Computed values

- R-3m PdCoO2(0001)/F-43m AlSb(111)B junction, lattice match 2: r2SCAN+rVV10 (remark: this method failed a lab check: work of separation) work of interfacial separation 4.08 J/m2
- C2/c Nb2O5(100) covered by F-43m AlP(110): r2SCAN+rVV10 with HSE06 band edges VBO (AlP relative to Nb2O5) 2.30 eV, CBO (AlP relative to Nb2O5) 0.457 eV
- Zr12O13 (Amm2): r2SCAN formation energy per atom -2.98 eV atom⁻¹
- Ta(110) in contact with MgTiO3(10−14) (ilmenite type): r2SCAN+rVV10 with HSE06 band edges Schottky barrier height for electrons 0.819 eV
- P63/mmc Hf(0001) on Pm-3m SrTiO3(100): r2SCAN+rVV10 minimum atom–atom distance between film and substrate 2.14 Å, interface dipole (ID) 0.652 eV
- P63/mmc Ru(0001) on R-3m CdCl2(0001), fit 2: r2SCAN+rVV10 (remark: this method failed a lab check: work of separation) work of interfacial separation 0.728 J/m2
- PbSb2O6 (P-31m): r2SCAN bulk modulus B0 106 GPa
- YHf8Al3 (P4/mmm): r2SCAN net magnetic moment μ 0.00 μ_B/atom